ωB97X-D3(BJ) predicts that gaseous SbH2(SiH3)⁻ (doublet, anion of: dihydrido(silyl)antimony) (remark: the ion is at best metastable) has a r(Sb-H) (center to ligand) of 1.709 angstrom, a R_Sb–Si of 2.932 angstrom, a bond angle ∠(H–Sb–H) of 92 deg and an angle subtended at Sb by H and Si of 92 deg. ωB97X-D3(BJ) gives gaseous SbH2(NEtMe)⁺ (doublet, cation of: (ethylmethylamido)dihydridoantimony) (remark: the ion is at best metastable) a r(Sb-H) (center to ligand) of 1.697 angstrom, a R_Sb–N of 2.122 angstrom, a bond angle ∠(H–Sb–H) of 93 deg, a smallest H–Sb–N bond angle of 89 deg and a maximum bond angle θ(H-Sb-N) of 91 deg. PBE0-D3(BJ) gives gaseous SbH3 an interatomic distance between the central antimony atom and the hydrogen atom of the ligand of 1.708 angstrom, an IAO partial charge of the central Sb atom of 0.26 e and an atoms-in-molecules (AIM) charge of the central Sb atom of 0.97 e. ωB97X-D3(BJ) gives gaseous SbH2(SH)⁻ (doublet, anion of: dihydrido(sulfanyl)antimony) a r(Sb-H) (center to ligand) of 1.705 angstrom, a R_Sb–S of 2.940 angstrom, a bond angle ∠(H–Sb–H) of 92 deg, a smallest H–Sb–S bond angle of 85 deg and a maximum bond angle θ(H-Sb-S) of 88 deg. PBE0-D3(BJ) gives gaseous SbH2(vinyl) an interatomic distance between the central antimony atom and the hydrogen atom of the ligand of 1.713 angstrom, an interatomic distance between the central antimony atom and the carbon atom of the ligand of 2.136 angstrom, an IAO partial charge of the central Sb atom of 0.43 e and an atoms-in-molecules (AIM) charge of the central Sb atom of 1.03 e. ωB97X-D3(BJ) gives gaseous SbH2(OEt) (name: ethoxodihydridoantimony) a r(Sb-H) (center to ligand) of 1.714 angstrom, a R_Sb–O of 1.953 angstrom, a bond angle ∠(H–Sb–H) of 90 deg and an angle subtended at Sb by H and O of 96 deg. PBE0-D3(BJ) gives gaseous SbH2 an interatomic distance between the central antimony atom and the hydrogen atom of the ligand of 1.712 angstrom, an IAO partial charge of the central Sb atom of 0.17 e and an atoms-in-molecules (AIM) charge of the central Sb atom of 0.66 e. ωB97X-D3(BJ) gives gaseous SbHF2⁻ (doublet, anion of: difluorohydridoantimony) a R_Sb–H of 1.711 angstrom, a r(Sb-F) (center to ligand) of 2.104 angstrom, a bond angle ∠(F–Sb–F) of 167 deg and an angle subtended at Sb by F and H of 83 deg.